Calculated properties

Ba4CaMn2O9 (P321) by r2SCAN+U shifted to the HSE06 gap → RI at 589 nm (polarization ⊥ c) 2.12, refractive index along the c axis at 589 nm 2.21
HgPbTl2Cl4 (C2/m) by r2SCAN+rVV10 → energy above the convex hull 52 meV/atom, cohesive energy E_c 2.84 eV/atom, crystallographic density D_x 6.74 g/cm³, SOC-corrected formation energy -1.021 eV/atom
Cd3ZnO4 (P-43m) by r2SCAN shifted to the HSE06 gap → linear absorption coefficient (direct transitions, 589 nm) 13 per μm, photovoltaic efficiency limit of a 0.5 μm film from direct optical transitions 33.1 %
SbSeBr (Pnma) by r2SCAN+rVV10 → Sb 5s PDOS per atom integrated over occupied states 1.9, occupied Sb 5s band center relative to the valence band maximum -7.91 eV, Sb 5p PDOS per atom integrated over occupied states 2.4, Se 4p PDOS per atom integrated over occupied states 4.4, occupied Se 4p band center relative to the valence band maximum -2.33 eV, Br 4p PDOS per atom integrated over occupied states 5.4
SiTe2 (Ibam) by r2SCAN+rVV10 → density of states effective mass for electrons 0.39 m₀, effective DOS N_c (T = 300 K) 6e+18 cm^-3, E_CB2 − E_CB1 2.06 eV, m_h* 0.89 m₀, m*_DOS,h 1.7 m₀, effective density of states at the valence band edge at 300 K 5.4e+19 cm^-3
AuLaSr (Cmcm) by r²SCAN → unscreened Drude plasma energy 3.09 eV, lowest of the three principal unscreened plasma energies 2.49 eV, lowest plasmon excitation energy 9.51 eV, −Re(ε)/Im(ε) at a wavelength of 633 nm 0.67, solar absorptance α_s (opaque) 37 %, luminous transmittance of a 10 nm thick film 37 %
Rh2LaAsP (P4/nmm) by r²SCAN → N(E_F) 0.48 per eV per atom
GaNiCoTa (F-43m) by r²SCAN → average Ta Bader charge 1.17 e, average Co Bader charge -0.56 e, average Ni Bader charge -0.65 e, average Ga Bader charge 0.05 e
AuRh2Mg5 (Pbam) by r²SCAN → computed bandgap 0.0 eV
C15H17F2NO (P-1) by r2SCAN+rVV10 → N 2p PDOS per atom integrated over occupied states 3.4, occupied N 2p band center relative to the valence band maximum -3.88 eV, F 2p PDOS per atom integrated over occupied states 5.3, occupied F 2p band center relative to the valence band maximum -6.58 eV
C7H8BiBr3Te (P21/c) by r2SCAN+rVV10 → main component V_zz of the EFG tensor at Bi -22.8 ×10²¹ V/m², quadrupole asymmetry parameter for bismuth 0.83, magnitude of the Bi quadrupole coupling constant 232 MHz, highest zero-field quadrupole resonance frequency of the Bi nuclei 36.4 MHz, main component V_zz of the EFG tensor at Te -42.7 ×10²¹ V/m², quadrupole asymmetry parameter for tellurium 0.92
ZnCuIrMg (F-43m) by r²SCAN → imaginary part of the interband dielectric function at 3 eV 7.9, imaginary part of the interband dielectric function at 5 eV 5.9